{"formula": "hexagonal NbSi2 (niobium disilicide)", "sg": "P6222, No. 180", "case": "Ru diffusing by the vacancy mechanism, on Nb's site, paired with a vacancy of Nb", "xc": "optB86b-vdW on r2SCAN geometries", "remark": "not checked against measurements; an upper bound; activation energies built on it missed their lab check", "activation energy for migration in the [001] direction [eV]": 4.97, "upper bound on the 3D migration barrier [eV]": 5.31, "highest saddle-point energy for solute jumps, relative to the most stable solute–vacancy pair [eV]": 4.08}
{"formula": "NbB2", "sg": "P6/mmm", "case": "Ag migration by the interstitial mechanism", "xc": "HSE06 on r2SCAN geometries", "remark": "not checked against measurements; a hybrid on so coarse a k-mesh is unreliable in a metal", "barrier to migration parallel to the (001) plane [eV]": 4.09}
{"formula": "cubic NiSi2 (nickel disilicide)", "sg": "Fm-3m, No. 225", "case": "Ti(i) migration", "xc": "RPBE on r2SCAN geometries", "remark": "not checked against measurements; a lower path may be missing", "Em (3D) [eV]": 4.33, "formation energy of the highest transition state for Ti migration, referenced to bulk Ti [eV]": 3.79}
{"formula": "TaN", "sg": "P-6m2", "case": "K migration by the vacancy mechanism, on Ta's site, paired with a vacancy of Ta", "xc": "optB86b-vdW on r2SCAN geometries", "remark": "not checked against measurements; a structure wasn't relaxed in its final electronic state; activation energies built on it missed their lab check", "barrier to migration parallel to the (001) plane [eV]": 3.76, "upper bound on the 3D migration barrier [eV]": 4.13, "highest saddle-point energy for solute jumps, relative to the most stable solute–vacancy pair [eV]": 0.27}
{"formula": "Ta2N", "sg": "P-31m", "case": "Cd migration by the vacancy mechanism, on Ta's site, paired with a vacancy of Ta", "xc": "r2SCAN", "remark": "not checked against measurements; activation energies built on it missed their lab check", "barrier to migration parallel to the (001) plane [eV]": 3.95, "upper bound on the 3D migration barrier [eV]": 4.60, "highest saddle-point energy for solute jumps, relative to the most stable solute–vacancy pair [eV]": 0.95}
{"formula": "substitutional Cu–V_Ni pair diffusion along the Σ3 (111)[1-10] symmetric tilt grain boundary in CsCl-type NiAl", "xc": "r2SCAN", "remark": "not checked against measurements; a lower path may exist", "energy barrier to migration along [1-10] [eV]": 2.59, "energy barrier to migration along [11-2] [eV]": 2.59, "lowest-direction migration energy relative to bulk [eV]": -0.23, "migration barrier in the easiest direction minus the bulk's, plus the segregation energy [eV]": -0.65}
{"formula": "cubic W (tungsten)", "sg": "Pm-3n, No. 223", "case": "Ga diffusing by the vacancy mechanism, on W's site, paired with a vacancy of W", "xc": "RPBE on r2SCAN geometries", "remark": "not checked against measurements", "Em (3D) [eV]": 2.81, "highest saddle-point energy for solute jumps, relative to the most stable solute–vacancy pair [eV]": 1.80, "binding energy of the solute–vacancy pair (positive values mean binding) [eV]": 0.29}
{"formula": "cubic RuSi (ruthenium monosilicide)", "sg": "Pm-3m, No. 221", "case": "Cd diffusing by the vacancy mechanism, on Ru's site, paired with a vacancy of Ru", "xc": "RPBE on r2SCAN geometries", "remark": "not checked against measurements; activation energies built on it missed their lab check", "Em (3D) [eV]": 3.28, "highest saddle-point energy for solute jumps, relative to the most stable solute–vacancy pair [eV]": 3.29}
{"formula": "orthorhombic MoN (molybdenum mononitride)", "sg": "Pnma, No. 62", "case": "Ta(i) migration, axes b < c < a", "xc": "r2SCAN", "remark": "not checked against measurements; the perfect host can distort, which makes this less sure", "activation energy for migration in the [100] direction [eV]": 2.50, "Em (3D) [eV]": 2.60, "formation energy of the highest transition state for Ta migration, referenced to bulk Ta [eV]": 9.50, "energy of the true interstitial relative to the lowest-energy configuration, in which it occupies a host site [eV]": 1.74, "interstitial migration energy Em along a path that never takes a substitutional site [eV]": 4.37}
{"formula": "AuAl2", "sg": "Fm-3m", "case": "Pd migration by the vacancy mechanism, on Al's site, paired with a vacancy of Al", "xc": "r2SCAN", "remark": "not checked against measurements; activation energies built on it missed their lab check", "Em (3D) [eV]": 1.25, "highest saddle-point energy for solute jumps, relative to the most stable solute–vacancy pair [eV]": 1.25}
{"formula": "hexagonal Ti3SiC2 (titanium silicon carbide)", "sg": "P63/mmc, No. 194", "case": "Re diffusing by the vacancy mechanism, on Si's site, paired with a vacancy of Si", "xc": "RPBE on r2SCAN geometries", "remark": "not checked against measurements; activation energies built on it missed their lab check", "barrier to migration parallel to the (001) plane [eV]": 0.95, "highest saddle-point energy for solute jumps, relative to the most stable solute–vacancy pair [eV]": 0.95}
{"formula": "hexagonal Pd2Si (palladium silicide)", "sg": "P-62m, No. 189", "case": "Sb(i) migration", "xc": "r2SCAN", "remark": "not checked against measurements; a lower, disordered structure isn't counted", "activation energy for migration in the [001] direction [eV]": 3.07, "upper bound on the 3D migration barrier [eV]": 3.79, "formation energy of the highest transition state for Sb migration, referenced to bulk Sb [eV]": 4.24}
{"formula": "diffusion of the pair of substitutional Cu and a vacancy on Ti sites along the Σ3 (112)[1-10] symmetric tilt grain boundary in rock-salt TiN", "xc": "PBEsol", "remark": "not checked against measurements", "energy barrier to migration along [1-10] [eV]": 2.93, "energy barrier to migration along [11-1] [eV]": 4.27, "lowest-direction migration energy relative to bulk [eV]": -0.07, "migration barrier in the easiest direction minus the bulk's, plus the segregation energy [eV]": -1.87}
{"formula": "monoclinic zirconia", "case": "Hf(i) migration, path: the lowest for long-range travel along one line, charge +2", "xc": "HSE06", "remark": "not checked against measurements", "diffusion energy barrier [eV]": 2.58}
{"formula": "diffusion of the pair of substitutional Si and a vacancy on Al sites in bulk CsCl-type IrAl", "xc": "r2SCAN", "remark": "not checked against measurements", "energy barrier for migration [eV]": 2.63}
{"formula": "hexagonal Ti2AlC", "sg": "P63/mmc, No. 194", "case": "Sn(i) migration", "xc": "PBEsol on r2SCAN geometries", "remark": "not checked against measurements", "barrier to migration parallel to the (001) plane [eV]": 1.12, "upper bound on the 3D migration barrier [eV]": 9.57, "formation energy of the highest transition state for Sn migration, referenced to bulk Sn [eV]": 1.33}
{"formula": "MoSi2", "sg": "I4/mmm", "case": "Mg migration by the interstitial mechanism", "xc": "r2SCAN", "remark": "not checked against measurements", "barrier to migration parallel to the (001) plane [eV]": 1.91, "upper bound on the 3D migration barrier [eV]": 3.71}
{"formula": "orthorhombic TiSi2 (titanium disilicide)", "sg": "Cmcm, No. 63", "case": "Pt diffusing by the vacancy mechanism, on Si's site, paired with a vacancy of Si, axes a < c < b", "xc": "PBEsol on r2SCAN geometries", "remark": "not checked against measurements; activation energies built on it missed their lab check", "barrier to migration parallel to the (010) plane [eV]": 1.33, "upper bound on the 3D migration barrier [eV]": 2.57, "highest saddle-point energy for solute jumps, relative to the most stable solute–vacancy pair [eV]": 1.33}
{"formula": "tetragonal TiTaN2", "sg": "I41/amd, No. 141", "case": "Vac(N)-mediated Sn(N) diffusion, an ordered alloy", "xc": "r2SCAN", "remark": "not checked against measurements; activation energies built on it missed their lab check", "activation energy for migration in the [010] direction [eV]": 2.40, "upper bound on the 3D migration barrier [eV]": 2.46, "highest saddle-point energy for solute jumps, relative to the most stable solute–vacancy pair [eV]": 0.77}
{"formula": "diffusion of the pair of substitutional Si and a vacancy on Al sites in bulk θ-CuAl2", "xc": "PBEsol", "remark": "the same calculation in r2SCAN missed its lab check", "energy barrier for migration [eV]": 0.78}
{"formula": "NbAl3", "sg": "I4/mmm", "case": "Rh migration by the vacancy mechanism, on Al's site, paired with a vacancy of Al", "xc": "PBEsol on r2SCAN geometries", "remark": "not checked against measurements; activation energies built on it missed their lab check", "barrier to migration parallel to the (001) plane [eV]": 1.73, "upper bound on the 3D migration barrier [eV]": 1.90, "highest saddle-point energy for solute jumps, relative to the most stable solute–vacancy pair [eV]": 1.73}
{"formula": "orthorhombic Mo2C (dimolybdenum carbide)", "sg": "Pbcn, No. 60", "case": "Be(i) migration, axes a < c < b", "xc": "RPBE on r2SCAN geometries", "remark": "not checked against measurements", "barrier to migration parallel to the (010) plane [eV]": 1.97, "Em (3D) [eV]": 2.05, "formation energy of the highest transition state for Be migration, referenced to bulk Be [eV]": 3.66}
{"formula": "cubic RuAl (ruthenium aluminide)", "sg": "Pm-3m, No. 221", "case": "Cd diffusing by the vacancy mechanism, on Al's site, paired with a vacancy of Al", "xc": "r2SCAN", "remark": "not checked against measurements; a structure wasn't relaxed in its final electronic state; an upper bound; activation energies built on it missed their lab check", "Em (3D) [eV]": 3.69, "highest saddle-point energy for solute jumps, relative to the most stable solute–vacancy pair [eV]": 3.67}
{"formula": "IrSi", "sg": "Pnma", "case": "Rh migration by the vacancy mechanism, starting from Rh on Si's site and a vacancy of Si, whose lowest pair has Rh moved to Ir's site, axes b < a < c", "xc": "PBEsol on r2SCAN geometries", "remark": "not checked against measurements; an upper bound; activation energies built on it missed their lab check", "activation energy for migration in the [010] direction [eV]": 0.93, "upper bound on the 3D migration barrier [eV]": 2.22, "highest saddle-point energy for solute jumps, relative to the most stable solute–vacancy pair [eV]": 0.37}